Computed values

Rh(211) with adsorbed CN by rev-vdW-DF2 -> nearest-neighbour C_ads–Rh_surf distance 2.06 angstrom, nearest-neighbour N_ads–Rh_surf distance 2.06 angstrom, intramolecular C–N bond length of the adsorbed species 1.29 angstrom